Computed values

At the r²SCAN level, In5Mg (P4/mmm, no. 123) shows an E_hull of 27 meV atom⁻¹.
According to r2SCAN with HSE06 band edges, the point defect Sb_Ge in wollastonite-type CaGeO3 (site 2i at 0.23 0.11 0.32) has a ΔE_b (classical, nonradiative hole capture, q = 0) of 0.31 eV.
At the r²SCAN level, the 197Au Mössbauer resonance in AlAuSrZn2 (I4mm, no. 107) shows a QS(Au) of -0.69 mm/s, a V_zz at the Au nucleus of -6.51 ×10²¹ V/m² and an asymmetry parameter η of the Au EFG tensor of 0.00.
According to r²SCAN, Al4BaPt (Pmma, no. 51) has a V_zz at the Pt nucleus of -13.0 ×10²¹ V/m² and an asymmetry parameter η of the Pt EFG tensor of 0.76.